Calculated properties

- ScInN2 (space group R-3m): DFT (LDA) theoretical E_gap 1.8 eV
- LiC (space group Immm), -0.8% biaxial strain in the (001) plane: DFT (LDA) theoretical E_gap 3.0 eV